Calculated properties

Task: estimate the LC-ωPBE-D3(BJ)/SMD//B3LYP-D4 result for the reaction Si(SiH3)(OH)2-SiH3 + HF2⁻ (Si-Si cleavage, aqueous, Si cluster model) (microsolvated by 6 extra waters, 1 mol/L etchant, associative route) (remark: this method missed its lab check).
Answer: maximum Gibbs energy rise from the reactants or any minimum to a later transition state at 25 °C 73.2 kJ/mol and common logarithm of the transition-state theory (TST) rate per bond per second in 1 molar etchant at 25 °C 0.0